Calculated properties

Compound	Space group	System	Method	Remark	Result
ordered YTe0.5S0.5 (11-20) surface	R3m	9.9 Å thick	WC	doubtful: it includes the strain energy of another functional's geometry	surface energy 1.1 J/m2
Ge5Si3C6	Cm	Al substituting for Si (site 3 of 3), 1 in 9	DFT-LDA	-	density of states within about 0.4 eV of the Fermi level 0.139 states/eV per atom
Co3Cu4Al7	P4/mmm	-	DFT (PBEsol)	-	formation energy -0.4 eV/atom
BaSr2InO	P4/mmm	-	r2SCAN meta-GGA	-	lattice constant a 5.210 Å; lattice constant c 5.507 Å
BaAg5Zn2	Immm	(010) surface, 3.8 Å film	PET-OMat-S (machine-learned potential)	-	surface energy 0.7 J/m2
ScSbO4	I4_1md	neutral antisite scandium on the antimony sublattice (ScSb), pure-element reservoirs, 24-atom supercell	BLYP	doubtful: it includes the strain energy of another functional's geometry	formation energy -2.5 eV
K2TiWN4	I-4	neutral Ti-on-K antisite (site 1 of 2), 40-atom cell, from the pure elements	PET-OMat-S (machine-learned potential)	-	formation energy 3.0 eV
ZrSn2S2Se4	C2/m	two-dimensional structure, number of layers: 2	rVV10	-	ionization energy 6.0 eV
Ca4Sb2S	I-42d	neutral S vacancy, 28-atom cell, from the pure elements	HSE06 hybrid DFT	doubtful: it includes the strain energy of another functional's geometry	formation energy 4.5 eV
Ta2W2S7Se	Cm	two-dimensional structure, number of layers: 2	rVV10	-	cleavage energy 0.5 J/m2
Sc4As2SbSe	P2/m	-	DFT-LDA	-	theoretical band gap 0.0 eV
SrLa4	I4/mmm	-	DFT (PBEsol)	-	volume 37 Å³/atom
CrCo3Rh5	Imm2	-	r2SCAN meta-GGA	doubtful: the cells may be in different spin or electronic states, so their differences needn't come from the stated change	net magnetic moment 1.0 μB/atom
InGa3N3As	Cm	(010) surface, 5.2 Å film	r²SCAN+D4	-	surface energy 0.9 J/m2
BaZn2Ga5	Immm	-	WC	-	density of states within about 0.4 eV of the Fermi level 0.277 states/eV per atom
antiperovskite Co4N	-	silicon atom occupying a cobalt lattice site (SiCo) (12-fold site), sublattice concentration 1/28	HSE06 hybrid DFT	-	net spin moment of the cell 47.4 μB; largest spin moment on one atom 2.264 μB
Ta3W2Mo	Cmmm	-	TASK	-	density of states within about 0.4 eV of the Fermi level 0.713 states/eV per atom
Rh3In4 (0001) surface	R-3m	7.2 Å thick	r²SCAN+SOC	-	work function 4.2 eV
BaZrIr	P4/nmm	-	DFT (PBEsol)	-	lowest optical phonon at the zone centre (negative if imaginary) 52.24 cm⁻¹
ordered Sn1.5Si1.5N4	Pm	-	MS2	-	energy of mixing from Si3N4 and Sn3N4 in the P63/m structure 127.3 meV/atom
CrRh5	Amm2	-	DFT (PBEsol)	-	volume 13 Å³/atom
CaMgRh2Ge2	C2/m	neutral calcium monovacancy (VCa), pure-element reservoirs, 24-atom supercell	DFT (PBEsol)	-	formation energy 3.5 eV
Ba2LaNbO6	I4/m	neutral oxygen monovacancy (VO) (6-fold site), 40-atom host supercell	DFT (PBEsol)	doubtful: the moment doesn't fit the electron count, so bands are partly filled on this k-mesh	net spin moment of the cell 1.333 μB; largest spin moment on one atom 0.061 μB
Ta3Nb2Au	Cmmm	-	HSE06 hybrid DFT	-	theoretical band gap 0.0 eV